Calculated properties

6-layer MoS$_2$ with AbA BcB AbA BcB AbA BcB stacking, sites lettered from the bottom, anions in capitals | r²SCAN+rVV10 (remark: not checked against measurements) | mean electrostatic potential at layer 5's atoms minus layer 4's (from the bottom): 53.6 mV | electron transfer upward from layer 4 to layer 5: -1.79 ×10¹² cm⁻² | mean electrostatic potential at layer 6's atoms minus layer 5's (from the bottom): -61.2 mV | electron transfer upward from layer 5 to layer 6: 1.79 ×10¹² cm⁻²